{"compound": "5-layer stack of BN in Ab Ba Ac Ca Ac stacking", "system": "sites labeled bottom to top, uppercase for anions and lowercase for cations", "method": "r2SCAN+rVV10", "remark": "not checked against measurements", "E_VBM − E_vac (top-side vacuum, k at 0.95 of Γ→K) [eV]": -5.969, "fraction of the VBM probability density in layer 1 from the bottom [%]": 62, "fraction of the VBM probability density in layer 2 from the bottom [%]": 38, "fraction of the VBM probability density in layer 3 from the bottom [%]": 1, "fraction of the VBM probability density in layer 4 from the bottom [%]": 0.00, "fraction of the VBM probability density in layer 5 from the bottom [%]": 0.00}
{"compound": "Si-terminated fluorite NiSi2(111) with one adsorbed C atom per cell", "system": "cut with its top layer 0.78 Å above the next (Ni) layer, 151 Å² surface cell", "method": "LAK + Boltzmann transport", "remark": "the same calculation in r2SCAN missed its lab check on pure metals", "1 - p (0 for a specular surface)": 0.607, "Δρ·d per surface, thick-film limit [μΩ cm nm]": 19.03, "effective diffuse-scattering area per defect [Å²]": 14.6, "excess ρ·t over the clean surface for a normalized defect density of 1 nm⁻² [μΩ cm nm]": 4.58}
{"compound": "Si(100) (2×1) reconstructed surface with every dimer atom capped by one H", "system": "reaction Si-H* + HfCp(NMe2)3 → Si-NMe2* + HfH(C5H5)(NMe2)2 (HfCp(NMe2)3 = (cyclopentadienyl)tris(dimethylamido)hafnium), 1.18 nm² supercell", "method": "optB88-vdW//r2SCAN+rVV10", "remark": "r2SCAN+rVV10 missed its lab check on barriers; a lower path may exist", "activation energy from the adsorbed state [eV]": 1.11, "transition-state level, with the zero of energy at the separated reactants [eV]": 0.23}
{"compound": "a-In–Ga–Zn–O with cation ratio In:Ga:Zn = 1:1:2", "system": "O atom (bonded to 1 In, 1 Ga and 1 Zn; 3.32 Å from the defect) at an O vacancy (charge +2; the missing O was bonded to 2 Ga and 1 Zn; nearest metals Ga at 2.1 Å, Zn at 2.4 Å, Zn at 3.1 Å, Ga at 3.2 Å and Zn at 3.5 Å)", "method": "LAK on r2SCAN geometries", "remark": "such values missed their lab check; a learned potential made the glass", "¹⁷O quadrupolar coupling constant C_Q [MHz]": 4.68}
{"compound": "splitting of a free SiF₂ molecule into neutral SiF and F fragments", "method": "B2GP-PLYP-D3(BJ)//ωB97X-D3(BJ)", "remark": "not checked against measurements", "bond cleavage energy at 0 K [eV]": 6.54}
{"compound": "ordered Hf₀.₅Zr₀.₅O₂", "space_group": "P2₁, #4", "system": "Ta_{Hf} center, ordered compound, μi set to the pure elements", "method": "HSE06 hybrid DFT", "remark": "a hybrid suits this metal reservoir poorly; not checked against measurements", "E_f(q = -3, EF = E_VBM) [eV]": 18.85}
{"compound": "monoclinic HfO₂ (P21/c) alloyed with Ce at 6.25% of the metal sites", "system": "lattice-matched to the polar phase's (111) plane under -1% biaxial strain, own minimum-energy orientation, cation disorder from a single Hf₃₀Ce₂O₆₄ SQS", "method": "HSE06 on r2SCAN+rVV10 geometries", "remark": "not checked against measurements; the monoclinic phase is strongly distorted", "calculated VBM–CBM gap (counting any defect levels) [eV]": 4.19}
{"compound": "pristine Cu(111)", "system": "reaction [C6H4N3]* + Hf(NMe2)4 → NMe2* + [C6H4N3]Hf(NMe2)3* (Hf(NMe2)4 = tetrakis(dimethylamido)hafnium) at a full inhibitor layer of benzotriazole (bound by benzotriazole → C6H4N3* + ½ H2; 4.7 per nm²), less one molecule per cell,, in-plane cell area 1.48 nm², pressure of the gas 10 Pa", "method": "transition-state theory on optB88-vdW//r2SCAN+rVV10", "remark": "not checked against measurements; an unconfirmed saddle; the product can fall back, so it assumes a further step that takes 1 s; with estimated vibrations", "lg(r_net / s⁻¹) per site, competing pathways excluded, T = 150 °C": -23.4, "lg(r_net / s⁻¹) per site, competing pathways excluded, T = 250 °C": -22.4, "lg(r_net / s⁻¹) per site, competing pathways excluded, T = 350 °C": -21.8}